SiGe3 on SiGe at +2.2% strain, with Ga–Sb pairs was studied in DFT-PBEsol, where its magnitude of the barrier strain equals 1.10 %. Lu2Co2I (P-6m2) was studied in DFT-r2SCAN, where its D_calc equals 8.83 g/cc, its ΔE vs. competing phases equals 30 meV atom⁻¹, its cohesive energy Ec equals 4.42 eV atom⁻¹ and its DOS at the Fermi level equals 0.32 per eV per atom. Within DFT-r2SCAN, monoclinic Mg2Ca3Sb2Te2 (C2/c, No. 15) is found to have a D_calc of 3.95 g/cc, a ΔE vs. competing phases of 135 meV atom⁻¹ and a cohesive energy Ec of 3.36 eV atom⁻¹. Within DFT-r2SCAN, a tetragonal GaMg(100) slab (I41/a, No. 88) (another cut) is found to have a work function of 4.11 eV.